{"formula": "Fe5Al3B2", "sg": "P4/mbm, tetragonal", "xc": "r2SCAN meta-GGA", "atomic volume [Å³/atom]": 10.7}
{"formula": "BaNiAuP", "sg": "P4/nmm", "xc": "r2SCAN meta-GGA", "ħω_p [eV]": 4.50, "root-mean-square Fermi velocity [×10⁵ m/s]": 5.28, "ρ_0 × λ [×10⁻¹⁶ Ω m²]": 14.4, "minimum plasma frequency [eV]": 1.55, "max. plasma freq. [eV]": 5.40, "ρ_0λ along the best axis [×10⁻¹⁶ Ω m²]": 10.3}
{"formula": "YbMo6S8", "sg": "R-3", "xc": "r2SCAN meta-GGA", "worst-axis resistivity scaling figure of merit ρ_0 × λ [×10⁻¹⁶ Ω m²]": 45.8, "degree of spin polarization of the current [%]": 14}
{"formula": "HfCo3B", "sg": "Pm-3m, cubic", "xc": "r2SCAN meta-GGA", "electric field gradient V_zz at Hf [×10²¹ V/m²]": 3.54, "EFG asymmetry parameter η at the Hf site": 0.00, "Hf quadrupolar coupling magnitude [MHz]": 289, "highest Hf NQR frequency [MHz]": 61.8, "electric field gradient V_zz at Co [×10²¹ V/m²]": -1.35, "EFG asymmetry parameter η at the Co site": 0.59}
{"formula": "Y2Au4AlSi3", "sg": "P-4m2, tetragonal", "xc": "r2SCAN meta-GGA", "worst-axis resistivity scaling figure of merit ρ_0 × λ [×10⁻¹⁶ Ω m²]": 37.6}
{"formula": "SrC", "sg": "C2/m, monoclinic", "xc": "r2SCAN+rVV10", "mean Bader basin volume V_Bader of Sr [Å^3]": 34.8, "mean Bader basin volume V_Bader of C [Å^3]": 19.7}
{"formula": "CeRhGe", "sg": "Pnma", "xc": "r2SCAN meta-GGA", "Ce 5d contribution to N(E_F) in states per eV per Ce atom": 0.23, "Ce 4f contribution to N(E_F) in states per eV per Ce atom": 0.70, "Rh 4d contribution to N(E_F) in states per eV per Rh atom": 0.22, "Ge 4s contribution to N(E_F) in states per eV per Ge atom": 0.007, "Ge 4p contribution to N(E_F) in states per eV per Ge atom": 0.16}
{"formula": "CeHSe", "sg": "P63/mmc", "xc": "r2SCAN meta-GGA", "Ce 5d PDOS per atom integrated over occupied states": 1.9, "Ce 4f PDOS per atom integrated over occupied states": 1.2, "normalized first moment of the occupied Ce 4f projected density of states about the VBM [eV]": -0.44, "H 1s PDOS per atom integrated over occupied states": 1.1, "normalized first moment of the occupied H 1s projected density of states about the VBM [eV]": -3.59, "Se 4p PDOS per atom integrated over occupied states": 4.5}
{"formula": "Cs3ScAs2", "sg": "Ibam, orthorhombic", "xc": "r2SCAN+rVV10 shifted to the HSE06 gap", "a-axis refractive index at 589 nm": 3.23, "refractive index along the b axis at 589 nm": 2.94, "refractive index n_c at 589 nm": 2.95}
{"formula": "La4Bi2O", "sg": "I4/mmm, tetragonal", "xc": "r2SCAN+rVV10", "Bi 6p PDOS per atom integrated over occupied states": 3.6, "bismuth 6p band centre (filled states only, Fermi level at zero) [eV]": -2.59, "O 2p PDOS per atom integrated over occupied states": 4.6, "oxygen 2p band centre (filled states only, Fermi level at zero) [eV]": -5.38}
{"formula": "RbTl2PuF6", "sg": "P21/c, monoclinic", "xc": "r2SCAN meta-GGA", "enthalpy of formation [eV/atom]": -2.96}
{"formula": "K2Th2PuTe6", "sg": "C2/m, monoclinic", "xc": "HSE06 hybrid DFT", "theoretical lowest direct bandgap [eV]": 0.42}